DFT results

We ran r²SCAN on Li7PaO6 (space group P1) and found that its 6d-projected electron count per Pa site in the occupied bands is 1.8, its VBM-referenced center of mass of the occupied Pa 6d partial DOS is -2.79 eV, its 5f-projected electron count per Pa site in the occupied bands is 1.5, its VBM-referenced center of mass of the occupied Pa 5f partial DOS is -1.39 eV, its 2p-projected electron count per O site in the occupied bands is 5.1 and its VBM-referenced center of mass of the occupied O 2p partial DOS is -1.62 eV.

We ran r²SCAN on Sr3InSn3 (space group C2/m) and found that its 5s-projected electron count per In site in the occupied bands is 1.3, its occupied In 5s band center relative to the Fermi level is -6.00 eV, its 5p-projected electron count per In site in the occupied bands is 2.3, its occupied In 5p band center relative to the Fermi level is -3.20 eV, its 5s-projected electron count per Sn site in the occupied bands is 1.6 and its occupied Sn 5s band center relative to the Fermi level is -7.35 eV.

When Sc2Co2Sn (space group C2/c) is calculated with r²SCAN, the 3d-projected electron count per Sc site in the occupied bands is 1.9, the occupied Sc 3d band center relative to the Fermi level is -1.82 eV, the 3d-projected electron count per Co site in the occupied bands is 7.9, the occupied Co 3d band center relative to the Fermi level is -1.95 eV, the 5s-projected electron count per Sn site in the occupied bands is 1.4 and the occupied Sn 5s band center relative to the Fermi level is -8.23 eV.

We ran r²SCAN on Ho5Pd2In4 (space group Pbam) and found that its 5p-projected electron count per In site in the occupied bands is 2.3 and its occupied In 5p band center relative to the Fermi level is -2.24 eV.

When HfTiSi4 (space group Amm2) is calculated with r²SCAN, the 5d-projected electron count per Hf site in the occupied bands is 3.5, the occupied Hf 5d band center relative to the Fermi level is -3.37 eV, the 3d-projected electron count per Ti site in the occupied bands is 3.2, the occupied Ti 3d band center relative to the Fermi level is -2.60 eV, the 3p-projected electron count per Si site in the occupied bands is 2.8 and the occupied Si 3p band center relative to the Fermi level is -4.49 eV.

We ran r²SCAN on Mn2Co2NiPtAl2 (space group P-4m2) and found that its 5d-projected electron count per Pt site in the occupied bands is 9.0, its occupied Pt 5d band center relative to the Fermi level is -4.36 eV, its 3p-projected electron count per Al site in the occupied bands is 2.7 and its occupied Al 3p band center relative to the Fermi level is -3.84 eV.

We ran r²SCAN on Pd6Pt5Sn (space group Cmmm) and found that its 4d-projected electron count per Pd site in the occupied bands is 9.3, its occupied Pd 4d band center relative to the Fermi level is -2.76 eV, its 5d-projected electron count per Pt site in the occupied bands is 9.0, its occupied Pt 5d band center relative to the Fermi level is -2.99 eV, its 5s-projected electron count per Sn site in the occupied bands is 1.3 and its occupied Sn 5s band center relative to the Fermi level is -8.55 eV.

When Ca2Ru2BP2 (space group C2/m) is calculated with r²SCAN, the 4d-projected electron count per Ru site in the occupied bands is 7.5, the occupied Ru 4d band center relative to the Fermi level is -3.31 eV, the 2p-projected electron count per B site in the occupied bands is 2.5, the occupied B 2p band center relative to the Fermi level is -3.06 eV, the 3p-projected electron count per P site in the occupied bands is 3.9 and the occupied P 3p band center relative to the Fermi level is -4.04 eV.

We ran r²SCAN on ThCu2 (space group P6/mmm) and found that its 6d-projected electron count per Th site in the occupied bands is 3.2, its occupied Th 6d band center relative to the Fermi level is -2.44 eV, its 5f-projected electron count per Th site in the occupied bands is 0.5, its occupied Th 5f band center relative to the Fermi level is -1.80 eV, its 3d-projected electron count per Cu site in the occupied bands is 9.6 and its occupied Cu 3d band center relative to the Fermi level is -3.42 eV.

When CuHgSCl (space group Pbam) is calculated with r²SCAN+rVV10, the 3p-projected electron count per Cl site in the occupied bands is 5.7 and the VBM-referenced center of mass of the occupied Cl 3p partial DOS is -3.85 eV.

When Y2PdPt (space group Pmc21) is calculated with r²SCAN, the 4d-projected electron count per Y site in the occupied bands is 1.9, the occupied Y 4d band center relative to the Fermi level is -2.50 eV, the 4d-projected electron count per Pd site in the occupied bands is 9.3, the occupied Pd 4d band center relative to the Fermi level is -3.40 eV, the 5d-projected electron count per Pt site in the occupied bands is 9.0 and the occupied Pt 5d band center relative to the Fermi level is -3.48 eV.

When FrAgCu2Cl4 (space group I222) is calculated with r²SCAN+rVV10, the 4d-projected electron count per Ag site in the occupied bands is 9.9, the VBM-referenced center of mass of the occupied Ag 4d partial DOS is -2.61 eV, the 3d-projected electron count per Cu site in the occupied bands is 9.7, the VBM-referenced center of mass of the occupied Cu 3d partial DOS is -1.14 eV, the 3p-projected electron count per Cl site in the occupied bands is 5.6 and the VBM-referenced center of mass of the occupied Cl 3p partial DOS is -3.68 eV.